## copper interstitial (Cu_i) in the vicinity of the Si(001)–SiO<sub>2</sub> interface (structural model 2), 2.7 Å into the Si from interface 1, bonded to 1 O + 6 Si at charge +1, bonded to 1 O + 1 Si at charge -1
DFT-r2SCAN results
remark: one site in one model; a metastable level in HSE06; includes a wider rearrangement of the stack; its depth differs with its charge
E<sub>t</sub> − E<sub>v</sub> (0/-1), Si: 0.50 eV